When the etch step (*N)2SnF2 + HF(g) + H2O(g) → (*N)SnF3···*NH + H2O(g) (HF adding across the Sn-N back bond, with H2O as the proton's relay; once the site has reacted with 1 HF; Sn in place of the reacting Si atom; the site also has a dative bond to *NH2) on β-Si₃N₄(0001) surface with 6.0 NH₂ groups and 6.0 NH groups per nm² (in-plane cell area of 1.50 nm²) is calculated with HSE06-D3(BJ)//r2SCAN+rVV10 (remark: r2SCAN+rVV10 missed its lab check on barriers; a proton is already shared or passed in the adsorbed state), the activation energy from the adsorbed state is 0.78 eV.